DFT results

DFT (PBEsol) run on NiAl (Pm-3m), randomly placed Rh atoms on Ni sites, 11.8 per 100 lattice sites, or 24% of the Ni sites finished: minimum interatomic distance r_min for Rh-Rh pairs = 2.87 Å, d_min(Rh–Ni) = 2.83 Å, d_min(Rh–Al) = 2.49 Å, minimum interatomic distance r_min for Ni-Ni pairs = 2.81 Å, d_min(Ni–Al) = 2.44 Å, minimum interatomic distance r_min for Al-Al pairs = 2.75 Å